Crystal & Space group & Case & Method & Remark & Result \\
\hline
Sc-Zn-Ga compound Sc₂ZnGa & Fm-3m, no. 225 & (1 1 0) slab, 4.7 Å film & DFT-PBEsol & - & theoretical band gap 0.0 eV \\
Cs-Ga compound Cs₂Ga₃ & I4/mmm, no. 139 & (1 0 1) slab, 5.8 Å film & PET-MAD-S 1.6 (machine-learned potential) & - & surface energy 0.2 J/m² \\
HfZr2C3 & P-3m1 & (10-10) surface, 5.7 Å film & TM & - & density of states within about 0.2 eV of the Fermi level 0.608 states/eV per atom \\
Sc3Ru2IrAl3 & P-62m & (10-10) surface, 5.9 Å film & r²SCAN+SOC & - & work function 3.7 eV \\
Zn₄Se₃Te & Pmm2, no. 25 & Bi_Te, 1 in 4 & HSE06+D3(BJ) & doubtful: it includes the strain energy of another functional's geometry & substitution energy 1.9 eV \\
Mn₄NiAuN₂ (manganese nickel gold nitride) & P-6m2, no. 187 & (11-20) slab, 4.2 Å film & HSEsol & - & theoretical band gap 0.0 eV \\
Ni-Ag compound NiAg₇ & Fm-3m, no. 225 & Cu_Ag (next to 12 Ag), 1 in 28 & DFT-r2SCAN & - & lattice constant a 8.035 Å; mean distance from the doped site to its 12 nearest neighbours 2.803 Å; change in volume per atom -1.063 % \\
Ti₂Mo₄Si₅ (titanium molybdenum silicide) & C2/c, no. 15 & Al_Si (next to 6 Mo, 3 Si and 1 Ti), 1 in 20 & PET-OMAD-S (machine-learned potential) & - & substitution energy 0.7 eV \\
La-Pd-Sn compound La₈PdSn₂ & - & thin film exposing the (001) face, about 13 Å thick (on the ordered crystal's own axes), with Lu for the outermost La & DFT-r2SCAN & - & density of states within about 0.2 eV of the Fermi level 0.894 states/eV per atom \\
Sr₂CaTaO₆ (strontium calcium tantalum oxide) & C2/m, no. 12 & - & OFR2 & doubtful: it includes the strain energy of another functional's geometry & formation energy -2.9 eV per atom \\
Li₆TaNb₄VCo₆Al₆ & P1, no. 1 & - & CAM-B3LYP & - & energy of mixing from Li3TaNb2Co3Al3 and Li3Nb2VCo3Al3 in the Cc structure 1.898 meV/atom \\
PuRu₂Si₂ (plutonium ruthenium silicide) & I4/mmm, no. 139 & (1 0 0) slab, 8.2 Å film & DFT-PBEsol & - & density of states within about 0.2 eV of the Fermi level 2.221 states/eV per atom; spin polarisation near the Fermi level 73.38 % \\
NaBrF₂ & P6₃/mmc, no. 194 & Te_Br, 1 in 8 & DFT-PBEsol & doubtful: the cell's symmetry or starting geometry may have kept it from a lower structure & substitution energy 0.4 eV \\
ScRuNiSi2 & I-4m2 & - & DFT-PBEsol & - & theoretical band gap 0.0 eV \\
vacancy-ordered double perovskite cesium tellurium bromide & Fm-3m, no. 225 & O_Br, 1 in 24 & r²SCAN+D3(BJ) & - & substitution energy 1.0 eV \\
Ga₄SnSb₂Se & I-42m, no. 121 & Te_Sb, 1 in 8 & AM05 & - & theoretical gap between filled and empty levels 0.000 eV \\
MnAt₂ & C2/m, no. 12 & - & mBEEF & - & largest spin moment on one atom 4.496 μB \\
LaH2Cl & R-3m & sheet, 1 layer & r²SCAN+D3(BJ) & - & electron affinity 3.8 eV \\
Cd₄Zn₃S₄Se₃ & R3m, no. 160 & - & DFT-HSE06 & - & theoretical widest gap near the Fermi level 1.736 eV; theoretical gap between filled and empty levels 1.736 eV \\
CdGaAsS & R3m, no. 160 & (11-20) slab, 4.0 Å film & DFT-r2SCAN & - & theoretical band gap 2.6 eV \\
Ga₂Se₂Te & I4₁md, no. 109 & Hg_Ga, 1 in 16 & SevenNet-0 (machine-learned potential) & - & substitution energy 1.1 eV \\
In5Ga3P6As2 & Pm & neutral Ga-on-In antisite (site 2 of 5), 32-atom cell, from the pure elements & DFT-r2SCAN & - & formation energy -0.1 eV \\
Fe-Co-Ni compound FeCoNi₆ & Fm-3m, no. 225 & - & MACE-MPA-0 (machine-learned potential) & - & shear modulus (Hill average) 105.9 GPa; Young's modulus (Hill average) 273.1 GPa; elastic constant C11 311.8 GPa; elastic constant C12 167.5 GPa; elastic constant C44 137.0 GPa; highest zone-centre vibration of the computed cell 288.4 cm⁻¹ \\
In₆AlP₆As & R3m, no. 160 & Ga_In (site 1 of 6), 1 in 18 & DFT-r2SCAN & - & lattice constant a 4.135 Å; lattice constant c 71.03 Å; mean distance from the doped site to its 4 nearest neighbours 2.396 Å; change in volume per atom -1.127 % \\